Task: estimate the r2SCAN meta-GGA result for an In atom (bonded to 4 O; 3.94 Å from the defect) at an O vacancy holding two H (charge 0; as two H on metals; the missing O was bonded to 2 Ga and 2 Zn; nearest metals Ga at 1.8 Å, Zn at 2.1 Å, Ga at 2.7 Å, Zn at 2.7 Å and Zn at 3.6 Å) in low-density a-InGaZnO4 (ρ = 5.24 g/cm³) (remark: not checked against measurements; a learned potential made the glass; includes a lasting rearrangement of the glass; with the core hole its sign may differ).
Answer: In 1s XPS binding energy shift (initial-state approximation) referenced to the mean of all In sites in the defect-free film -0.05 eV and In 1s binding energy shift in the initial-state approximation, relative to the same atom without the defect -0.39 eV